Crystal	Space group	Functional	Electron effective mass [mₑ]
Cs2NaYCl6	Fm-3m	DFT (PBEsol)	1.36